MACE-MPA-0 (machine-learned potential) gives TiNbO4 in Cmmm an energy relative to the Pmn21 phase of 0.010 meV per atom.
DFT (LDA) predicts that CdHgSe₂ in R3m has an energy relative to the Pmn21 phase of -0.98 meV per atom.
SCAN gives MgZnO₂ in R3̄m (remark: doubtful: it includes the strain energy of another functional's geometry) an energy relative to the Pmn21 phase of -11.34 meV per atom.
DFT-r2SCAN predicts that InAlN2 in P-4m2 (remark: doubtful: it includes the strain energy of another functional's geometry) has an energy relative to the Pmn21 phase of 7.36 meV per atom.